compound	space group	case	functional	remark	result
In3Ga5As7Sb	P1	Al substituting for Ga (site 2 of 5), 1 in 10	MS0	-	computed gap between the highest occupied and lowest unoccupied levels 0.000 eV
Y2Sb(110)	Pnma	7.6 Å film	SOGGA	-	density of states within about 0.2 eV of the Fermi energy 1.390 states/eV per atom
Se3S5	P1	-	PBEsol+D3	-	computed VBM–CBM gap 1.47 eV
BaPdAg2In4	R-3m	-	r2SCAN+rVV10	-	density of states within about 0.4 eV of the Fermi energy 0.384 states/eV per atom
Ga3NAsSb(010)	Cm	5.7 Å film	HSE06 hybrid DFT	-	E_vac − E_CBM 4.21 eV
Ca5ZnO6	C2/m	-	rigid-ion Morse (force field)	without LO-TO splitting	highest phonon wavenumber at q = 0 (without LO–TO splitting) 594 cm^-1
trirutile ZnTa2O6	-	niobium substituting for zinc (Nb_Zn), 1 in 4	r2SCAN meta-GGA	-	energy of substitution 0.01 eV
Ba2RuN2	I4/mmm	-	r2SCAN+rVV10	-	computed gap between the highest occupied and lowest unoccupied levels 0.000 eV
rock-salt LaSb	-	neutral lanthanum vacancy defect (Vac_La), 32-atom cell	v2-sregTM	-	density of states within about 0.4 eV of the Fermi energy 0.426 states/eV per atom
TaWCr2(110)	Fm-3m	6.4 Å film	HSE03+SOC	-	density of states within about 0.2 eV of the Fermi energy 0.817 states/eV per atom
Ta2V	P4/mmm	-	r2SCAN meta-GGA	-	volume per atom 16.5 Å^3/atom
PbTi2SnO6	Amm2	neutral hydrogen interstitial defect (H_i), 30-atom cell	AM05	doubtful	cell spin magnetic moment 0.028 μB; largest single-site spin moment (m_max) 0.007 μB
GdVO3(001)	Pnma	7.9 Å film	r2SCAN+SOC	not the ground state	workfunction 3.25 eV
Na3Mn2SbO6	C2/m	zinc substituting for manganese (Zn_Mn), 1 in 6	DFT (PBEsol)	-	computed gap between the highest occupied and lowest unoccupied levels 0.152 eV
rock-salt YS	Fm-3m	Te substituting for S, 1 in 16	DFT (PBEsol)	-	energy of substitution 2.18 eV
SnTe3(100)	P4/nmm	6.6 Å film	r2SCAN meta-GGA	-	workfunction 4.38 eV